crystal; space group; system; functional; result
Ag6TeSe5; P3m1; -1.5% equibiaxial strain in (0001); PBE; εzz (z normal to the (0001) plane) 1.021 %
BaAl2HfO6; R32; pressurized to 4 GPa; revPBE; calculated minimum direct energy gap 3.277 eV